ZrNbSe$_{4}$ (space group P2/m) by PBEsol+DMFT -> largest paramagnetic-state d-shell local moment at long times 0.214 μB, maximum equal-time d-shell moment 1.706 μB, m*/m$_{band}$ 1.113
tau-MnAl by PBEsol+DMFT -> largest paramagnetic-state d-shell local moment at long times 2.522 μB, maximum equal-time d-shell moment 2.939 μB
HfNbTi$_{2}$O$_{8}$ (space group Immm) by PBEsol+DMFT -> largest paramagnetic-state d-shell local moment at long times 0.633 μB, maximum equal-time d-shell moment 1.492 μB
MgCrFe$_{2}$B$_{4}$ (space group Pmmm) by PBEsol+DMFT -> largest paramagnetic-state d-shell local moment at long times 0.759 μB, maximum equal-time d-shell moment 1.877 μB